Calculations on arsenic at the coincidence-lattice interface of copper (111) with the (0001) face of β-phase Si$_3$N$_4$ (one impurity atom per 0.50 nm², near-coincidence match of 9:1 surface cells, in-plane rotation 0°, misfit accommodated by straining Si$_3$N$_4$ -0.3% and -0.3%) with DFT (r2SCAN) (remark: this method missed its lab check; an idealized interface, with no sites tried inside the Si3N4; the conductor would break within itself first; the fracture surfaces are metastable) yield a change in Griffith work of interfacial separation per solute atom (Rice-Wang, negative if embrittling), solute on the copper fracture surface of -1.11 eV and a change in work of separation per area for cleavage that leaves the solute on copper of -0.36 J/m^2.

With DFT (PBEsol), we obtain for O at the bcc W Σ5 (310)[001] symmetric tilt GB (solute coverage of one atom per 0.79 nm²) (remark: only its sign in r2SCAN was checked against measurements) a change in ideal work of separation per segregant atom, Rice-Wang thermodynamic model, segregant at its most favourable site on either fracture surface (negative if embrittling) of -2.63 eV.

Calculations on Ta-for-Al substitution at the CSL interface of RuAl(110) and TiN(111) (Ti-terminated) (one impurity atom per 1.64 nm², near-coincidence match of 13:21 surface cells, in-plane rotation 11.3°, misfit accommodated by straining TiN 1.7% and -1.2%) with DFT (PBEsol) (remark: the same calculation in r2SCAN missed its lab check; an idealized interface, with no sites tried inside the TiN; the conductor would break within itself first) yield a solute-induced change in the work of separation per solute atom in the Rice-Wang model, solute on the RuAl side after fracture (negative = embrittling) of -0.10 eV.

With DFT (r2SCAN), we obtain for palladium substituted for aluminum at the (112)[1$\bar{1}$0] symmetrical tilt grain boundary in theta-CuAl$_2$ (solute coverage of one atom per 0.83 nm²) (remark: not checked against measurements; the fracture surfaces are metastable) a change in ideal work of separation per segregant atom, Rice-Wang thermodynamic model, segregant at its most favourable site on either fracture surface (negative if embrittling) of -0.06 eV, an areal change in separation energy caused by the solute, for the most favorable site on either fracture surface of -0.01 J/m^2 and a surface segregation energy from a substitutional site in bulk CuAl$_2$, solute at its most stable site on either fracture surface (negative if bound) of -0.82 eV.

With DFT (PBEsol), we obtain for Hf segregated to the coincidence interface between Ru(0001) and O-terminated alpha-quartz SiO$_2$(0001) (one impurity atom per 0.82 nm², near-coincidence match of 13:4 surface cells, in-plane rotation 13.9°, misfit accommodated by straining SiO$_2$ -0.9% and -0.9%) (remark: the same calculation in r2SCAN missed its lab check; an idealized interface, with no sites tried inside the SiO2; the fracture surfaces are metastable; the bare oxygen-rich face may have a lower form) a change in Griffith work of interfacial separation per solute atom (Rice-Wang, negative if embrittling), solute on the ruthenium fracture surface of 2.46 eV.

With DFT (PBEsol), we obtain for Mo substituting for Sc at the Σ11 (113)[1-10] symmetric tilt grain boundary in L12 Al3Sc (one solute atom per 1.11 nm²) (remark: not checked against measurements) a change in ideal work of separation per segregant atom, Rice-Wang thermodynamic model, segregant at its most favourable site on either fracture surface (negative if embrittling) of 0.20 eV.

With RPBE, we obtain for boron substituted on a Si site at the CSL interface between C54-type TiSi$_2$(001) and bcc Ta(110) (1 solute atom per 1.18 nm², 6:15 surface cell match, 10.7° rotation, Ta strained by 1.6% and 0.2%, a < b < c setting) (remark: the same calculation in r2SCAN missed its lab check; an idealized interface, with no sites tried inside the Ta; may depend strongly on the coverage; the conductor would break within itself first) a solute-induced change in the work of separation per solute atom in the Rice-Wang model, solute on the TiSi$_2$ side after fracture (negative = embrittling) of -0.26 eV.

Calculations on the C54 TiSi$_2$(001)/bilayer-graphene coincidence interface with Co at a substitutional Ti site (1 solute per 0.59 nm², 1:4 surface-cell match, 0.1° rotation, graphene strained -2.8% and -3.4%, a < b < c setting) with RPBE+D4 (remark: the same calculation in r2SCAN missed its lab check; an idealized interface, with no sites tried inside the graphene; its dispersion energy is unsure; its electronic state is unsure; the fracture surfaces are metastable) yield a solute-induced change in the work of separation per solute atom in the Rice-Wang model, solute on the TiSi$_2$ side after fracture (negative = embrittling) of -0.23 eV.